DFT results

compound & symmetry & system & functional & formation energy [eV atom⁻¹] \\
\hline
Pb3Zn3S2Se4 & P-3m1 & - & SevenNet-l3i5 (machine-learned potential) & -0.4 \\
Mg2Ni10As3P & C2 & - & MACE-MPA-0 (machine-learned potential) & -0.3 \\
Sn8S3Se4Te & P4/mmm & - & r2SCAN & -0.4 \\
MgSn2Se3 & C2/m & C2/m ordering & MACE-MPA-0 (machine-learned potential) & -0.7 \\